Calculated properties

With RPBE on r2SCAN geometries, we obtain for In diffusion by exchange with a vacancy in zirconium carbide (Fm-3m, cubic) (on Zr's site, paired with a vacancy of Zr) (remark: the same calculation in r2SCAN missed its lab check; a lower path may be missing) an activation energy of diffusion at a fixed vacancy concentration of 2.24 eV.
Calculations on Au diffusion by exchange with a vacancy in hafnium carbide (Fm-3m, cubic) (on C's site, paired with a vacancy of C) with RPBE on r2SCAN geometries (remark: the same calculation in r2SCAN missed its lab check) yield an activation energy of diffusion at a fixed vacancy concentration of 3.51 eV.